| Compound | Symmetry | Case | Functional | Remark | Result |
|---|---|---|---|---|---|
| orthorhombic intermetallic Al₃Ni | No. 62 | Al vacancy (V(Al)), Wyckoff multiplicity 4, site symmetry .m. | RPBE + dilute-defect thermodynamics with r2SCAN vibrations | the same calculation in r2SCAN missed its lab check on diffusion in compounds | base-10 logarithm of the equilibrium number of defects per lattice site at 400 °C in the stoichiometric compound -9.6; log10 ceq (per lattice site) at 400 °C, Al-rich by 0.2 at.% -11.0; log10 ceq (per lattice site) at 400 °C, Ni-rich by 0.2 at.% -8.6 |
| CH₂CC* + O* -> CHCC* + OH* on Ru (101̄5) | - | - | rev-vdW-DF2 | this method missed its lab check; a much lower path may exist | Ea relative to separately adsorbed reactants 1.85 eV |
| gaseous AlPhCl⁺ | - | singlet, cation of: chloro(phenyl)aluminium | ωB97X-D3(BJ) | - | central atom–ligand distance d(Al–C) 1.877 Å; internuclear separation R(Al–Cl) 2.011 Å; carbon–aluminum–chlorine angle 180 degrees |
| splitting of a free MoOI₂ molecule into neutral MoI₂ and O fragments | - | - | r2SCAN-D4//ωB97X-D3(BJ) | not checked against measurements | D_0 6.70 eV |
| gas-phase ion-pair formation e⁻ + i-C3F7I → CF3CFI⁻ + CF3⁺ + e⁻ | - | parent molecule: heptafluoro-2-iodopropane | r2SCAN-D4//ωB97X-D3(BJ) | not checked against measurements | thermochemical threshold Eth(0 K) 10.41 eV |
| quartz (silica) | No. 154 | Be atom occupying a Si lattice site (Be(Si)), total spin moment of 1 μB in the -1 charge state and 0 μB in the -2 charge state | HISS | the carrier changes its orbital on the way; such barriers missed their lab check, and real ones can be far lower | Eb,n (classical, CC diagram, q = -1 before capture) 1.16 eV; ΔEb for e⁻ capture (Marcus), initial charge state -1 1.80 eV; nonradiative hole capture barrier in the Marcus approximation, charge state -2 before capture 0.92 eV |
| Si2H6 adsorbed on Si-terminated Mo3Si(110) | - | - | rev-vdW-DF2 | this method missed its lab check on binding energies; an adsorbate has partly split | adsorption free energy in the harmonic approximation at 200 °C and 10 Pa -0.39 eV; adsorption free energy in the harmonic approximation at 300 °C and 10 Pa -0.11 eV; adsorption free energy in the harmonic approximation at 400 °C and 10 Pa 0.16 eV |
| the reaction N(CH3)3* → CH3N(CH2)CH3* + H* on Cu(111) | - | - | rev-vdW-DF2 | - | breaking C-H bond distance at the TS 2.06 Å; TS imaginary mode frequency with a frozen slab (absolute value) 49 cm⁻¹; q_ads(TS), net Bader charge 0.19 e; zero-point vibrational energy correction to the forward reaction barrier -0.19 eV |